Q: What does LC-ωPBE-D3(BJ)/SMD//B3LYP-D4 give for Si–Ge bond cleavage in SiH(OH)2-GeH3 (SiGe cluster model) by OH⁻ and N(CH3)4⁺ in aqueous solution (3 additional explicit water molecules, 1 M preassociated etchant, associative pathway) (remark: this method missed its lab check; the change with temperature is unreliable; ωB97M-V's barriers for Ge and SiGe are far above those from measured etch rates)?
A: The log10 of the Eyring rate per bond in s⁻¹ (80 °C, 1 mol/L of preassociated etchant) is 6.1.

Q: What does DFT-r2SCAN give for an O atom (bonded to 4 In at 2.08 to 2.21 Å) in indium zinc oxide (amorphous, 5 In per 1 Zn) (pristine, quenched model 7) (remark: such values missed their lab check; a learned potential made the glass)?
A: The quadrupole coupling C_Q of ¹⁷O is -1.54 MHz and the field-gradient asymmetry η is 0.19.

Task: estimate the r²SCAN ΔSCF on r²SCAN+rVV10 geometries result for a C atom (in C4H13N2Si; bonded to 3 H and N; one of 4 alike) of the adsorbed product of the step O-H* + SiH(NMe2)3 → O-SiH(NMe2)2* + HNMe2 on hydroxylated cubic bixbyite In2O3(111) (3.4 bridging OH/nm²) (coverage = 0.56/nm2) (remark: its lab check passed, but had no case like this; the product may have lower forms).
Answer: core-level C 1s binding energy (from the vacuum level of the adsorbate-free surface, calibrated to one measured line) 290.14 eV

Task: estimate the DD-r²SCAN result for the Zn_Ga–Ga_As complex in GaAs (ground-state structure at each charge state q).
Answer: lowest principal value of the elastic dipole (positive if it expands the crystal) (charge -1, Fermi level at the valence band top) -3.4 eV, middle principal value of the elastic dipole (positive if it expands the crystal) (charge -1, Fermi level at the valence band top) 6.2 eV and highest principal value of the elastic dipole (positive if it expands the crystal) (charge -1, Fermi level at the valence band top) 6.2 eV

Q: What does RPBE + harmonic transition-state theory on rescaled r²SCAN geometries and vibrations give for interstitial I (I_i) diffusion in RuAl (No. 221) (I on the Al sublattice in equilibrium, displaced Al ejected, ambient 1 bar HI plus 1 bar H2, dilute-limit, compound formation neglected) (remark: not checked against measurements; the lowest interstitial has a host atom off its site, which may take a high barrier to reach; the small cell strains the interstitial, raising its energy; the small cell strains the saddle, raising its energy; reaching this path from the most stable site may cost more)?
A: The log10 of the permeability in atoms/(m s) (100 °C) is -115.5, the log10 of the permeability in atoms/(m s) (400 °C) is -56.4 and the log10 of the permeability in atoms/(m s) (800 °C) is -28.9.

Q: What does RPBE-D3//r²SCAN+rVV10 give for O3 adsorbed on bare 4H-SiC(11-20) (coverage 0.93 per nm², intact) (remark: the same calculation in r2SCAN+rVV10 missed its lab check; at best metastable, as a reacted form is lower in r2SCAN+rVV10)?
A: The adsorption energy (negative if bound) is -3.77 eV.

Q: What does DFT-PBEsol give for a single In adatom on Pt(111) (remark: the same calculation in r2SCAN+rVV10 missed its lab check on metal adatoms)?
A: The adsorption energy from the free atom (negative if bound) is -4.049 eV.

Q: What does rev-vdW-DF2 give for an ordered monolayer of the phosphonic acid C8H19O3P (R-PO(OH)2 → RPO3* + H2, R = octyl) on bare Ir(111) (remark: not checked against measurements; a thicker slab probably binds a little more strongly; a small difference, which magnifies errors)?
A: The reaction energy per added molecule (on going from 3.93 to 4.49 per nm², negative if favourable) is -1.9 eV and the reaction energy per added molecule (on going from 4.49 to 5.24 per nm², negative if favourable) is -1.3 eV.

Q: What does r²SCAN+rVV10 give for layered hexagonal (held flat) GaN with Sr on 12.5% of the cation sites and Ge on 12.5% of the cation sites (stress-free, one quasi-random Ga36Sr6Ge6N48 cell) (remark: not checked against measurements)?
A: The lattice constant a is 3.427 Å and the lattice constant c is 4.776 Å.

Task: estimate the B3LYP-D4/C-PCM result for the third transition state in the aqueous cleavage of the Hf-O bond of Hf(OH)3-OHf(OH)3 (a cluster model of HfO2) by HF (no further explicit waters, etchant at 1 mol/L, a path on which the metal first binds the new group; at this point: Hf-O breaks).
Answer: Hf-O distance (bond to the leaving group) 3.397 Å and magnitude of the imaginary frequency 85 cm-1

Task: estimate the rev-vdW-DF2 on r²SCAN+rVV10 geometries result for the reaction Ge-Se + NH3 → Ge-NH2 + H-Se of one molecule with one Ge-Se bond in GeSe2 in non-crystalline form (for one 2.4 Å Ge–Se bond chosen for its low-energy transition state, attacked Ge coordinated by 4 Se, leaving Se by 2 Ge, Ge–Se–Ge angle 79°) (remark: barely checked against measurements; a learned potential made the glass; probably about 0.2 eV too low, to judge by coupled cluster on molecules; a higher saddle may lie on the way).
Answer: transition-state energy (relative to the free gas and the empty glass) 0.30 eV and activation barrier (from the molecule's lowest state beside the bond) 0.82 eV

Q: What does ωB97M-V//ωB97X-D3(BJ) give for gaseous Mo(SiHCl2)I3 (remark: the singlet is spin-contaminated, so the true gap may be twice this)?
A: The energy of the singlet relative to the triplet is 37.1 kJ/mol.